First-principles data

Formula	Space group	Method	Offset of the lowest direct bandgap above the fundamental bandgap (HSE06 hybrid functional with spin–orbit interaction) [eV]	HSE06 band gap reduction due to spin-orbit coupling [eV]
trigonal Rb₂SnAs₂Se₆	No. 147	HSE06 with spin-orbit coupling	0.21	0.01